Simulation summary

Calculations on the gas-phase dissociative electron attachment e⁻ + AlMe2(NSi2H6) → AlMe(NSi2H6) + CH3⁻ with B2GP-PLYP-D3(BJ)//ωB97X-D3(BJ) (remark: not checked against measurements) yield an Eth (thermochemical, 0 K) of 3.54 eV. With LAK, we obtain for a metal–insulator–metal stack of a-SiO2 between TaN(001) electrodes, with 4.0 more O atoms per nm² (interface 2) (remark: one small model of the interface; the same calculation in HSE06 failed its lab check on electron barriers) a hole Schottky barrier height at the metal/oxide interface of 3.54 eV. Calculations on the gas-phase dissociative electron attachment e⁻ + ZrMe3 → ZrMe2⁻ + CH3 with ωB97M-V//ωB97X-D3(BJ) (remark: not checked against measurements) yield an Eth (thermochemical, 0 K) of 2.50 eV. Calculations on N on O's site next to Sn on Si's site in α-quartz SiO2 [P3221] (charge 0, spin 1/2, about C1 symmetry, nucleus: O with 2 Si at 1.62 Å, 2.79 Å from the atom with the most spin) with DD-PBE0 on HSE06 geometries yield a ¹⁷O Fermi contact term of 0.98 MHz, an anisotropic ¹⁷O hyperfine coupling constant b (A∥ = a + 2b) of -1.26 MHz, a CQ(¹⁷O) of -5.25 MHz and an integrated spin magnetization in the atom's Voronoi volume of 0.005 electrons. With r2SCAN+rVV10, we obtain for the reaction Cu* + HCl(g) + PMe3(g) → CuCl(PMe3)(g) + 0.5 H2(g) at the added Cu atom (originally bonded to 3 Cu) on Cu(111) with an adatom (1.37 nm² cell) (remark: not checked against measurements) an overall reaction energy, normalised to the number of atoms removed of -1.18 eV. With LAK on r2SCAN geometries, we obtain for a Ga atom (neighbours O at 1.86, 1.87, 1.88 and 1.94 Å; nearest metal Ga at 2.81 Å; 1.96 Å from the defect) at an O vacancy (charge +1; the missing O was bonded to 1 In and 2 Ga; nearest metals Ga at 1.9 Å, Ga at 2.0 Å, In at 2.5 Å, In at 2.9 Å and Ga at 3.2 Å) in amorphous ternary oxide containing indium and gallium in a mole ratio of 1 to 1 (remark: a learned potential made the glass; it may ionize in a larger cell; this form is never the stable one in HSE06) a s-projected atomic spin population (PAW sphere) of 0.011 electrons, a p spin population ρp inside the atom's PAW sphere of 0.024 electrons and a d-orbital spin population in the atom's PAW sphere of 0.013 electrons. With transition-state theory on RPBE//r2SCAN+rVV10, we obtain for the reaction H2(g) + Cl* → H* + HCl(g) (exchange with a surface group; the two bonds swap partners) at a surface Si atom on Cl-terminated Si(001)-(2×1) under +1.5% in-plane strain (2.44 nm² cell) (remark: not checked against measurements) a log₁₀ of the rate of crossing the barrier from the gas, per free site, in s⁻¹, at p = 1 Torr and T = 400 °C of -13.1, a log₁₀ of the rate of crossing the barrier from the gas, per free site, in s⁻¹, at p = 1 Torr and T = 600 °C of -9.1, a log₁₀ of the rate of crossing the barrier from the gas, per free site, in s⁻¹, at p = 1 Torr and T = 800 °C of -6.6 and a log₁₀ of the rate of crossing the barrier from the gas, per free site, in s⁻¹, at p = 1 Torr and T = 1000 °C of -4.8. With r2SCAN+SOC, we obtain for Mo2RuB2 [No. 58] (r2SCAN structure, axes c < a < b) a specific Sharvin conductance, (111) plane of 0.687 ×10¹⁵ S/m². Calculations on the gas-phase dissociative ionization e⁻ + InCl(NMe3) → InCl + NMe3⁺ + 2 e⁻ with PBE0-D3(BJ)//ωB97X-D3(BJ) (remark: not checked against measurements) yield an Eth (thermochemical, 0 K) of 8.15 eV. Calculations on H2PO4⁻-mediated hydrolysis of the Si–O linkage in the SiO2 model compound Si(OSiH3)F2-OSiH3 under aqueous conditions (3 further explicit waters, etchant at 1 mol/L, associative path) with ωB97M-V/C-PCM//B3LYP-D4 (remark: this method missed its lab check) yield a largest free energy barrier at 25 °C measured from the reactants or any preceding minimum of 38.0 kJ mol⁻¹ and a log₁₀(k_TST/s⁻¹) per bond (25 °C, [etchant] = 1 M) of 6.1. Calculations on Mg_{Mo} in 2H-molybdenum(IV) sulfide with HSE (remark: the carriers may be the host's own) yield a zero-phonon line (ZPL) for hole capture at q = -2 of 0.89 eV, a Franck–Condon relaxation energy on hole trapping by the -2 charge state of 0.02 eV, an Eem (radiative h⁺ capture, initial charge -2) of 0.87 eV and a FWHM at 300 K of the luminescence from hole capture by a centre of charge -2 of 0.07 eV. Calculations on the gas-phase dissociation HfF2(NH3)⁻ (in loosely held pieces) → HfF2⁻ + NH3 with ωB97M-V//ωB97X-D3(BJ) (remark: not checked against measurements) yield a dissociation energy D_0 of 0.23 eV. With PBEsol + Boltzmann transport with a constant mean free path, we obtain for Sr4Bi3 [No. 220] (r2SCAN structure) (remark: not checked against measurements; without dispersion, so weakly bound layers or chains may lie too far apart) a three-axis-averaged transverse orbital Δρ/ρ(0) at Bℓ = 100 T nm (ℓ the mean free path) of 0.77 %, a three-axis-averaged transverse orbital Δρ/ρ(0) at Bℓ = 1000 T nm (ℓ the mean free path) of 13 %, a longitudinal orbital MR (three-axis average, field × mean free path = 100 T nm) of 0.72 % and a longitudinal orbital MR (three-axis average, field × mean free path = 1000 T nm) of 7.7 %. Calculations on Ba2Bi3 [No. 71] (r2SCAN structure, axes a < b < c) with PBEsol + Boltzmann transport with a constant mean free path (remark: the same calculation in r2SCAN missed its lab check; without dispersion, so weakly bound layers or chains may lie too far apart; a component's sign depends on the scattering that is assumed; so anisotropic that a polycrystal's value can lie far from the mean) yield an ordinary Hall coefficient for B ∥ a and ωcτ ≪ 1 at 295 K (RH < 0 for electrons) of 3.66 ×10⁻¹⁰ m³/C, an ordinary low-field Hall coefficient RH for B ∥ b at 295 K (negative for electrons) of 25.5 ×10⁻¹⁰ m³/C, a low-field ordinary Hall coefficient RH at 295 K for B ∥ c of 7.12 ×10⁻¹⁰ m³/C and an orientationally averaged weak-field ordinary Hall coefficient at 295 K of 12.1 ×10⁻¹⁰ m³/C. With rev-vdW-DF2, we obtain for CH3CCH(ads) → CH2CCH(ads) + H(ads) on the W(110) surface a dTS(C-H), breaking bond of 1.62 Å, a magnitude of the imaginary vibrational wavenumber at the saddle point, slab kept rigid of 1000 cm-1, a Bader charge on the adsorbate in the transition state (net) of -1.39 e and a ZPE correction to Ea,fwd of -0.16 eV. With HISS, we obtain for V_{N} in aluminum nitride (net spin 1 μB at charge 0 and 0 μB at charge -1) (remark: the spin is unsure; such values missed their lab check) a Franck–Condon shift dFC in charge state 0, from the geometry of charge state -1 of 0.91 eV, a dimensionless Huang–Rhys coupling constant S for the defect relaxing in charge state 0 from its charge -1 geometry of 16, an effective phonon energy ħΩ in charge state 0, along the 0/-1 configuration coordinate of 51 meV, a Franck–Condon shift dFC in charge state -1, from the geometry of charge state 0 of 0.88 eV, a dimensionless Huang–Rhys coupling constant S for the defect relaxing in charge state -1 from its charge 0 geometry of 15 and an effective phonon energy ħΩ in charge state -1, along the 0/-1 configuration coordinate of 52 meV. Calculations on the elementary step IrF6* + H* → IrF5* + HF* on Ir(111) with r2SCAN+rVV10//rev-vdW-DF2 (remark: this method puts whole depositions too far uphill) yield a surface reaction energy ΔE, each adsorbate in its own cell of -0.58 eV. Calculations on the second transition state in the aqueous oxidation of the Si-Si bond of SiH3-SiH3 (a cluster model of silicon) by HO2⁻ (3 further explicit waters, etchant at 1 mol/L, multistep oxidation; at this point: Si-O forms, Si-Si breaks and O-O breaks) with ωB97M-V/SMD//B3LYP-D4 yield a Si(central)–Si(leaving) Wiberg index of 0.67, an intrinsic atomic orbital partial charge on the central silicon atom of 0.24 e, an IAO atomic charge on the departing Si atom of 0.71 e and a Wiberg bond index of the forming Si–O bond of 0.14. Calculations on the elementary step Ti(NH2)Cl2* → Ti(NH)Cl2* + H* at the N/Ti-terminated (100) surface of TiN with rev-vdW-DF2 (remark: this method missed its lab check) yield an Ea from the adsorbed reactant of 0.96 eV. With GGA-PBEsol, we obtain for layered hexagonal (held flat) AlN with B on 4.17% of the cation sites (clamped to the wurtzite phase's (0001) plane at -1% biaxial strain, one quasi-random Al46B2N48 cell) (remark: not checked against measurements) an energy difference from the wurtzite film, E − E_film(wurtzite) of 465.2 meV per formula unit. Calculations on t-ZrO2:Er (P42/nmc) with 6.25% Er on the cation sublattice and 1.56% charge-compensating V_O on the O sublattice (stress-free, one quasi-random Zr30Er2O63 cell) with r2SCAN+rVV10 yield a CN_eff(Er) of 7.7, a mean bond length of erbium atoms of 2.308 Å, a CN_eff(Zr) of 6.8, a mean bond length of zirconium atoms of 2.159 Å, a CN_eff(O) of 3.4 and a mean bond length of oxygen atoms of 2.166 Å. With r2SCAN-D4//ωB97X-D3(BJ), we obtain for the gas-phase abstraction MoH2Cp2 + H → MoHCp2 + H2 (remark: the same calculation in ωB97M-V missed its lab check on transition metals' reaction enthalpies) an enthalpy of reaction at 298 K of -148.3 kJ mol⁻¹. Calculations on a surface Ti atom (bonded to 8 Si, and to C of the adsorbate; 0.1 Å above the adsorbate-free surface's top heavy atom) beside intact adsorbed HfCp(NMe2)3 on pristine C54 TiSi2(001) (coverage 0.64 per nm²) with r2SCAN on r2SCAN+rVV10 geometries (remark: the thin slab distorts; the surface is metastable, as it has a lower form; partly dissociated, with a bond stretched by over 18%) yield a Bader atomic charge q(Ti) in the electronic ground state of 1.30 e and a Ti Bader charge (core-hole state, incl. hole charge) of 0.91 e. With r²SCAN, we obtain for 211 MAX phase Ta2AlC (remark: not checked against measurements) an electron-phonon coupling constant λ of 0.320, an electron–phonon transport coupling parameter λtr for current along a of 0.335, a transport EPC constant λtr (c axis) of 0.317 and a logarithmic mean phonon energy, ω_log of 22.0 meV. Calculations on the reaction Si-H + HF → Si-F + H2 of one molecule with one Si-H bond in Si52N56H16 supercell representing Si-rich amorphous SiN:H with 13 at% H (at one 1.47 Å bond picked as typical, with the attacked Si bonded to 1 H and 3 N, and the leaving H to 1 Si) with transition-state theory on r2SCAN+rVV10 (remark: not checked against measurements; the glass is a bond-switching model; no tunnelling or back reaction) yield a log10 prefactor (s⁻¹, incl. ZPE term, 900 °C) of 13.1. With HSE, we obtain for bismuth iridate [No. 227] (r2SCAN structure) a product of bulk resistivity and electron mean free path, ρ₀λ, for constant mean free path of 23.0 ×10⁻¹⁶ Ω m². Calculations on *AlHF → *AlH + *F on RuAl(100) (Al-terminated) with optB88-vdW//rev-vdW-DF2 (remark: the same calculation in rev-vdW-DF2 missed its lab check) yield an Ea from the adsorbed reactant of 0.53 eV. Calculations on an isolated pair of neutral Mg and Ru atoms (lowest electronic state found) with scalar-relativistic r2SCAN yield an energy spacing of the two most stable electronic configurations identified at an interatomic distance of 0.2 Å of 0.30 eV, an energy spacing of the two most stable electronic configurations identified at an interatomic distance of 0.25 Å of 0.24 eV, an energy spacing of the two most stable electronic configurations identified at an interatomic distance of 0.3 Å of 0.08 eV, an energy spacing of the two most stable electronic configurations identified at an interatomic distance of 0.35 Å of 0.12 eV, an energy spacing of the two most stable electronic configurations identified at an interatomic distance of 0.4 Å of 0.42 eV and an energy spacing of the two most stable electronic configurations identified at an interatomic distance of 0.6 Å of 0.73 eV. With LAK on r2SCAN geometries, we obtain for an O vacancy (charge +1; the missing O was bonded to 2 Ga and 1 Zn; nearest metals Ga at 1.8 Å, Ga at 1.8 Å, Zn at 2.1 Å, Ga at 2.9 Å and Zn at 3.5 Å) in a-In–Ga–Zn–O with cation ratio In:Ga:Zn = 1:3:2 (remark: not checked against measurements; a learned potential made the glass; this form is never the stable one in HSE06) a standard deviation of the complete electron paramagnetic resonance line shape from hyperfine coupling to indium, gallium and hydrogen nuclei of 42.8 mT, a square root of the second central moment of the full EPR spectrum due to In, Ga and H hyperfine interactions without the nucleus contributing most of 18.6 mT and a fractional spin participation ratio in a supercell of approximately 170 atoms of 0.057. Calculations on an O vacancy near the interface of amorphous La2O3 on amorphous SiO2 (0.5 Å into the amorphous La2O3 from interface 1, total charge +2, reaction: H in the O vacancy + H on a nearby anion → the vacancy + H2) with r²SCAN (remark: one path at one site in one model; the end is hardly a minimum; more than one step, with one saddle converged; only H's modes are counted; not checked against measurements) yield a ZPE correction to Ea,fwd with ordinary hydrogen (protium) of -0.148 eV, a ZPE correction to the forward barrier (D) of -0.105 eV, a zero-point contribution to the barrier of the back reaction with hydrogen of -0.011 eV, a ZPVE correction to the reverse reaction barrier with D of -0.007 eV, a zero-point vibrational energy (ZPVE) correction to the energy of reaction, with H of -0.137 eV and a change in reaction energy due to zero-point energy, deuterated of -0.097 eV. Calculations on one HF molecule in hydrogenated amorphous silicon-carbon alloy (a-SiC:H) with 42 at.% H (model composition Si40C44H60) (at one cell's bottleneck, centred 1.68 Å from the nearest atom of the undisturbed glass, closest contact H to H 1.30 Å) with rev-vdW-DF2 on r2SCAN+rVV10 geometries (remark: not checked against measurements; the glass is a bond-switching model) yield a permeation barrier (highest point on the lowest-barrier path through the glass, relative to the free gas) of 0.41 eV and a diffusion barrier (highest point on the lowest-barrier path through the glass, relative to the lowest-energy site) of 0.81 eV. With transition-state theory on HSE06-D3(BJ)//r2SCAN+rVV10, we obtain for the reaction O-H* + Ru(EtCp)2 → O-Ru(EtCp)* + EtCpH (Ru(EtCp)2 = bis(ethylcyclopentadienyl)ruthenium) at a full inhibitor layer of acetylacetone (enol) (bound by Hacac + OH* → C5H7O2* + H2O; 3.6 per nm²) on amorphous Al2O3 with 7.2 OH per nm² (1.11 nm² cell, gas at 10 Pa) (remark: not checked against measurements; crowded by its periodic images; from a constrained structure, not a true saddle; one patch of a glass that a learned potential made; the final products' energy is unknown; the slab has a lower form; with estimated vibrations) a log₁₀ of the net reaction rate per surface site (s⁻¹) at 150 °C, side reactions ignored of -54.8, a log₁₀ of the net reaction rate per surface site (s⁻¹) at 250 °C, side reactions ignored of -44.8 and a log₁₀ of the net reaction rate per surface site (s⁻¹) at 350 °C, side reactions ignored of -38.0.